Computed values

Compound	Space group	Functional	Result
SrB5O7F3	Cmc2_1	r2SCAN	mean Sr on-site force constant 131 N/m; mean B on-site force constant 601 N/m; mean O on-site force constant 465 N/m; mean F on-site force constant 204 N/m
MnP2O6	C2/c	r²SCAN+U	mean Mn on-site force constant 149 N/m; mean P on-site force constant 1016 N/m; mean O on-site force constant 386 N/m
Y2GeTe4	C2/m	r²SCAN+rVV10	mean Y on-site force constant 98 N/m; mean Ge on-site force constant 38 N/m; mean Te on-site force constant 77 N/m
Cu4(NH3)(CN2)2	P6_3mc	r2SCAN	mean Cu on-site force constant 142 N/m; mean C on-site force constant 863 N/m; mean N on-site force constant 589 N/m; mean H on-site force constant 268 N/m
Ca5Sb3F	I4/mcm	r²SCAN+rVV10	mean Ca on-site force constant 71 N/m; mean Sb on-site force constant 83 N/m; mean F on-site force constant 77 N/m
Hf3NiPd3As4	Pm	r2SCAN	mean Hf on-site force constant 160 N/m; mean Ni on-site force constant 91 N/m; mean Pd on-site force constant 116 N/m; mean As on-site force constant 172 N/m
Cd2Ge2AsP3	C2	r2SCAN	mean Cd on-site force constant 94 N/m; mean Ge on-site force constant 196 N/m; mean As on-site force constant 165 N/m; mean P on-site force constant 172 N/m
perovskite NaSbO3	-	r2SCAN	mean Na on-site force constant 68 N/m; mean Sb on-site force constant 564 N/m; mean O on-site force constant 223 N/m
CaRu2O6	P-31m	r2SCAN	mean Ca on-site force constant 94 N/m; mean Ru on-site force constant 527 N/m; mean O on-site force constant 206 N/m
TiFe6Ge6	P6/mmm	r2SCAN	mean Ti on-site force constant 99 N/m; mean Fe on-site force constant 182 N/m; mean Ge on-site force constant 139 N/m
Ge3O4	P42/mbc	r2SCAN	mean Ge on-site force constant 260 N/m; mean O on-site force constant 215 N/m
Fe-langasite Sr3Fe3TaSi2O14	-	r²SCAN+U	mean Sr on-site force constant 103 N/m; mean Fe on-site force constant 333 N/m; mean Ta on-site force constant 477 N/m; mean Si on-site force constant 716 N/m; mean O on-site force constant 254 N/m
Nb3Ga2	P4/mbm	r2SCAN	mean Nb on-site force constant 202 N/m; mean Ga on-site force constant 203 N/m
Y2FeCrO6	P2_1/c	r²SCAN+U	mean Y on-site force constant 219 N/m; mean Fe on-site force constant 250 N/m; mean Cr on-site force constant 364 N/m; mean O on-site force constant 192 N/m
GaS2	P-1	r²SCAN+rVV10	mean Ga on-site force constant 185 N/m; mean S on-site force constant 153 N/m
BeGaAlSe4	I-4	r2SCAN	mean Be on-site force constant 111 N/m; mean Ga on-site force constant 159 N/m; mean Al on-site force constant 173 N/m; mean Se on-site force constant 142 N/m
ordered Ba0.5Sr0.5Te	P4/mmm	r²SCAN+rVV10	mean Ba on-site force constant 73 N/m; mean Sr on-site force constant 47 N/m; mean Te on-site force constant 60 N/m
TiSb2	I4/mcm	r2SCAN	mean Ti on-site force constant 145 N/m; mean Sb on-site force constant 112 N/m
CdSO4	Cmcm	r2SCAN	mean Cd on-site force constant 131 N/m; mean S on-site force constant 1213 N/m; mean O on-site force constant 358 N/m
filled skutterudite EuFe4Sb12	-	r2SCAN	mean Eu on-site force constant 44 N/m; mean Fe on-site force constant 182 N/m; mean Sb on-site force constant 119 N/m
Cr2TiO5	Cmcm	r²SCAN+U	mean Cr on-site force constant 367 N/m; mean Ti on-site force constant 358 N/m; mean O on-site force constant 240 N/m
Na2Cd(SO4)2·4H2O	P2_1/c	r2SCAN	mean Na on-site force constant 47 N/m; mean Cd on-site force constant 155 N/m; mean H on-site force constant 260 N/m; mean S on-site force constant 1227 N/m; mean O on-site force constant 420 N/m
Cu2Ga2Se3S	C2	r2SCAN	mean Cu on-site force constant 65 N/m; mean Ga on-site force constant 155 N/m; mean Se on-site force constant 149 N/m; mean S on-site force constant 158 N/m
kalicinite (KHCO3)	-	r²SCAN+rVV10	mean K on-site force constant 49 N/m; mean H on-site force constant 205 N/m; mean C on-site force constant 917 N/m; mean O on-site force constant 444 N/m
Cs2KIrO6	Fm-3m	r2SCAN	mean Cs on-site force constant 33 N/m; mean K on-site force constant 56 N/m; mean Ir on-site force constant 922 N/m; mean O on-site force constant 205 N/m
ScSeS	P-1	r2SCAN	mean Sc on-site force constant 113 N/m; mean Se on-site force constant 105 N/m; mean S on-site force constant 120 N/m
Cu2ZnSiTe2Se2	C2	r2SCAN	mean Cu on-site force constant 69 N/m; mean Zn on-site force constant 80 N/m; mean Si on-site force constant 188 N/m; mean Te on-site force constant 139 N/m; mean Se on-site force constant 138 N/m
BeS	R3m	r2SCAN	mean Be on-site force constant 150 N/m; mean S on-site force constant 197 N/m
CsYCdTe3	Cmcm	r²SCAN+rVV10	mean Cs on-site force constant 24 N/m; mean Y on-site force constant 86 N/m; mean Cd on-site force constant 83 N/m; mean Te on-site force constant 81 N/m
Li3VO4	Pmn21	r2SCAN	mean Li on-site force constant 73 N/m; mean V on-site force constant 824 N/m; mean O on-site force constant 246 N/m
Ba2WO5	Pnma	r2SCAN	mean Ba on-site force constant 100 N/m; mean W on-site force constant 666 N/m; mean O on-site force constant 197 N/m
MnAu4	I4/m	r2SCAN	mean Mn on-site force constant 75 N/m; mean Au on-site force constant 100 N/m